When the complex formed by a Ga dopant on a Zr site and an O monovacancy (GaZr–VO) in baddeleyite (ZrO₂) (charge +1, on the O site with 3 Zr at 2.05 to 2.16 Å, atom: Zr with 6 O at 2.04 to 2.24 Å, 2.2 Å from the defect) is calculated with PBEsol ΔSCF on r2SCAN geometries (remark: such values missed their lab check, which had only other elements), the change in zirconium 3d binding energy from its perfect-crystal value is 0.35 eV.